First-principles data

Compound  Case  Theory  Remark  Result
amorphous SiO2 with 2.1 OSiMe3 and 2.1 OH per nm²  etch step (*O)3Si(OSi(CH3)3) + H2O(g) → (*O)2Si(OH)(OSi(CH3)3) + *OH (H2O breaking the Si-O back bond), at the Si that starts bonded to O at 1.59, O at 1.61, O at 1.65 and O at 1.65 Å, whose 1.65 Å bond breaks, 1.45 nm² cell  HSE06-D3(BJ)//r2SCAN+rVV10  not checked against measurements; one patch of a glass that a learned potential made; one site of one small amorphous model  adsorption energy before reaction (negative if bound) -0.33 eV; reaction energy (from the separated reactants to the product) -1.03 eV; reaction energy (from the separated reactants to the product, at the best site found) -1.35 eV
Ge(111) surface with Cl termination  reaction P(SiH3)3(g) + Cl* → P(SiH3)2* + SiH3Cl(g) (exchange with a surface group; the two bonds swap partners) at a surface Ge atom, slab model with a 1.25 nm² lateral cell  HSE06-D3(BJ)//r2SCAN+rVV10 with a ωB97M-V cluster correction  not checked against measurements  adsorption energy before reaction (negative if bound) -0.40 eV; reaction energy (from the separated reactants to the separated products) -0.12 eV; reaction energy (from the separated reactants to the adsorbed products, before desorption) -0.37 eV; desorption energy of the gaseous product 0.25 eV
Si(100)-(2×1), with one Br on each dimer atom  etch step (*Si)2SiBr2 + HBr(g) → (*Si)SiBr3 + *SiH (HBr breaking the Si-Si back bond; once the site has reacted with 1 Br2), 1.18 nm² cell  rev-vdW-DF2//r2SCAN+rVV10  not checked against measurements; includes the strain of a crowded layer; one ligand starts as a bridge to another atom  adsorption energy before reaction (negative if bound) -0.18 eV